pristine Ir(111), reaction Ru(tmm)(CO)3 → C7H5O3Ru* + H* (by C-H scission; Ru(tmm)(CO)3 = tricarbonyl(trimethylenemethane)ruthenium) at a full inhibitor layer of aniline (bound by aniline → aniline*; 1.3 per nm²), 1.59 nm² slab cell, gas phase at 10 Pa / transition-state theory on r²SCAN+rVV10 (remark: not checked against measurements; other bonds change too; with estimated vibrations) / log10 of the reverse rate constant in s⁻¹ at 250 °C: 8.9 / lg of the reactive collision probability at the surface at 250 °C: 0.0
Ru(0001) with a (2×2) overlayer of 0.25 ML O in hcp hollow sites, reaction C3H9Si* → CH3* + C2H6Si* at a full inhibitor layer of (dimethylamino)trimethylsilane (bound by SiMe3(NMe2) → SiC3H9* + C2H6N*; 1.1 per nm²), 1.76 nm² of surface per supercell / transition-state theory on r²SCAN+rVV10 (remark: this method missed its lab check on layers' densities and losses; the products may lie far above their lowest places; with estimated vibrations) / log10 of the reverse rate constant in s⁻¹ at 250 °C: 11.3
bare W(110), reaction MoCl5 → MoCl5* (between the inhibitors) at a full inhibitor layer of butanethiol (bound by BuSH → C4H9S* + ½ H2; 6.1 per nm²), less one molecule per cell,, 1.48 nm² cell, gas at 10 Pa / transition-state theory on r²SCAN+rVV10 (remark: not checked against measurements; from a constrained structure, not a true saddle; the inhibitors move aside, over an unknown barrier; the reference layer relaxed to a lower form; the top may be a constrained point on the way into the layer; with estimated vibrations) / log10 of the reverse rate constant in s⁻¹ at 400 °C: -7.0 / lg of the reactive collision probability at the surface at 400 °C: 0.0
wurtzite CoO(0001) with 5.7 bridging OH per nm² (a model of cobalt's native oxide), reaction C2H5O* + H2O → EtOH + OH* at a full inhibitor layer of ethanol (bound by EtOH + OH* → C2H5O* + H2O; 5.7 per nm²), 1.40 nm² cell, gas at 10 Pa / transition-state theory on HSE06-D3(BJ)//r²SCAN+rVV10 (remark: r2SCAN+rVV10 missed its lab check on layers' densities and losses; the reference surface relaxed to a lower form) / log10 of the reverse rate constant in s⁻¹ at 250 °C: 11.8 / lg of the reactive collision probability at the surface at 250 °C: -3.1
NH2/NH-terminated amorphous Si3N4 (4.3 NH2/nm², 4.3 NH/nm²), reaction [C2H5S2]* + Ru(tmm)(CO)3 → [C2H5S2]Ru(tmm)(CO)2* + CO (Ru(tmm)(CO)3 = tricarbonyl(trimethylenemethane)ruthenium) at a full inhibitor layer of 1,2-ethanedithiol (bound by ethanedithiol + NH2* → C2H5S2* + NH3; 3.4 per nm²), less one molecule per cell,, 1.16 nm² slab cell, gas phase at 10 Pa / transition-state theory on rev-vdW-DF2//r²SCAN+rVV10 (remark: not checked against measurements; an unconfirmed saddle; its edge-sharing tetrahedra may be unusually reactive; one patch of a glass that a learned potential made; the reference layer relaxed to a lower form; the slab has a lower form; with estimated vibrations) / log10 of the reverse rate constant in s⁻¹ at 250 °C: 4.9 / lg of the reactive collision probability at the surface at 250 °C: -16.3
pristine Cu(111), reaction Ru(tmm)(CO)3 → Ru(tmm)(CO)2* + CO* (Ru(tmm)(CO)3 = tricarbonyl(trimethylenemethane)ruthenium) at a full inhibitor layer of hexafluoroacetylacetone (enol) (bound by Hhfac → C5HO2F6* + ½ H2; 2.7 per nm²), less one molecule per cell,, 1.48 nm² slab cell, gas phase at 10 Pa / transition-state theory on optB88-vdW//r²SCAN+rVV10 (remark: not checked against measurements; the inhibitors move aside, over an unknown barrier; with estimated vibrations) / log10 of the reverse rate constant in s⁻¹ at 250 °C: 4.9 / lg(rf / s⁻¹) per site, reverse reaction excluded, T = 250 °C: 1.4
bare TiN(100), reaction [C8H17S]* + MoO2Cl2 → Cl* + [C8H17S]MoO2Cl* at a full inhibitor layer of 1-octanethiol (bound by OctSH → C8H17S* + ½ H2; 5.6 per nm²), less one molecule per cell,, 1.78 nm² cell, gas at 10 Pa / transition-state theory on r²SCAN+rVV10 (remark: not checked against measurements; from a constrained structure, not a true saddle; in the adsorbed product the ligand only bridges to the surface; other bonds change too; the reference layer relaxed to a lower form; the top may be a constrained point on the way into the layer; the top of the way in, as none of the reaction's own was located; with estimated vibrations) / log10 of the reverse rate constant in s⁻¹ at 400 °C: -6.0
Si(100)-(2×1), with one H on each dimer atom, carrying the product of Si-H* + Ru(EtCp)(dmpd) → Si-Ru(EtCp)* + Hdmpd, reaction Ru(EtCp)* + H2 → RuH* + EtCpH, 1.18 nm² cell, gas at 10 Pa / transition-state theory on optB88-vdW//r²SCAN+rVV10 (remark: not checked against measurements; other bonds change too; the reference surface relaxed to a lower form; the saddle may be that of another motion) / log10 of the reverse rate constant in s⁻¹ at 250 °C: 4.6